Compound & Symmetry & System & observed & Functional & Remark & Magnetic moment [μB per atom] \\
\hline
ZrMnIr & Imma & - & - & DFT-r2SCAN & - & 0.0 \\
Mn$_4$FePtNi$_4$ & P4mm & +1.6% biaxial strain in the (001) plane, other dimensions held & - & DFT-HSE06 & - & 2.3 \\
Ta$_2$CrS$_6$ & P$\bar{3}$1m & - & - & r2SCAN+D3(BJ) & - & 0.2 \\
TaCo2 & Fd-3m & - & - & rev-vdW-DF2 & - & 0.1 \\
ZnCuMo2O8 & P-1 & - & - & PBEsol+SOC & - & 0.1 \\
Gd$_4$SnPTe$_2$ & Cmmm & P2/m order with 62% unlike pairs & - & DFT-PBEsol & - & 3.5 \\
AcMnTeO$_6$ & P312 & - & - & DFT-HSE06 & - & 0.4 \\
MnFe$_3$Pd & I4mm & - & - & DFT-PBEsol & - & 2.2 \\
Ti$_5$Cu$_6$Al & Immm & - & - & optB88-vdW+SOC & - & 0.3 \\
SmZn2Ge2 & I4/mmm & - & - & PBEsol+SOC & - & 1.2 \\
Rb$_2$MgMnF$_6$ & Fm$\bar{3}$m & spins alternating (001) planes & - & DFT-PBEsol & - & 0.0 \\
Co$_3$CuAl$_3$ & R3m & - & - & DFT-r2SCAN & - & 0.6 \\
CoLa$_2$O$_{12}$PbSrTe$_2$ & R3 & - & - & DFT-PBEsol & doubtful: two programs disagree under PBEsol & 0.2 \\
Mn$_3$Fe$_3$Pt$_2$Ni$_2$ & P4mm & - & - & DFT-HSE06 & - & 2.3 \\
CoTa & Pm$\bar{3}$m & - & - & DFT-r2SCAN & not the ground state & 0.9 \\
FePd$_3$Ni$_4$ & I4/mmm & - & - & rVV10 & - & 0.8 \\
TaNbMn$_2$Ni$_4$ & P4/mmm & -1% uniaxial strain along [001] & - & DFT-PBEsol & - & 0.6 \\
Li2MnSiSe4 & I-4 & - & - & r2SCANh & - & 0.0 \\
TaNbMn & Imma & spins alternating (100) planes & - & DFT-PBEsol & - & 0.0 \\
MnCuCo4Sn2 & P4/mmm & - & - & PBEsol+SOC & - & 0.7 \\
Co$_3$Cu$_5$ & P4mm & - & - & MS-PBEl & - & 0.7 \\
FeB-type manganese monoboride & - & +0.75% biaxial strain in the (010) plane & unstrained MnB (Pnma): saturation moment per atom 0.96 μB & r2SCAN-L & - & 1.0 \\
W2CrMn3 & R-3m & - & - & DFT (LDA) & - & 0.0 \\
Ni2In-type MnFeGe & P6$_3$/mmc & - & - & MGGAC & - & 2.0 \\
Mn$_4$P$_3$ & C2/m & on the lattice of Mn4As3 & - & DFT-r2SCAN & - & 2.3 \\
WFe$_3$Ni$_4$ & I4/mmm & at 8 GPa & - & MS-PBEl & - & 1.0 \\
1T-vanadium diselenide & P$\bar{3}$m1 & at 0.5 GPa & - & HSE06+D3(BJ) & - & 0.3 \\
Co$_2$AlInO$_8$ & P$\bar{1}$ & spins alternating (010) planes & - & DFT-PBEsol & - & 0.0 \\
Mn$_2$ZnC & R$\bar{3}$m & - & - & DFT (LDA) & - & 0.9 \\
CeZnIn & P6$_3$/mmc & +2.25% biaxial strain in the (11-20) plane & - & DFT-HSE06 & doubtful: the cells may be in different spin or electronic states, so their differences needn't come from the stated change & 0.5 \\
Ba$_2$ScFeO$_6$ & P4/mmm & P4/mmm order with 67% unlike pairs & - & TASK & - & 0.3 \\
VNb$_2$WSe$_8$ & Pmm2 & - & - & r2SCAN+D3(BJ) & doubtful & 0.2 \\